DFT results

With HSE06 on r2SCAN geometries, we obtain for a Ga atom (bonded to 5 O; 3.86 Å from the defect) at an O vacancy (charge 0; the missing O was bonded to 2 In and 2 Zn; nearest metals Zn at 1.7 Å, In at 1.9 Å, In at 2.1 Å, Zn at 2.6 Å and Zn at 3.2 Å) in a-InGaZnO<sub>4</sub> model prepared by cooling at 270 K/ps (remark: such values missed their lab check; a learned potential made the glass) a ⁷¹Ga quadrupole coupling constant (C_Q) of -8.5 MHz.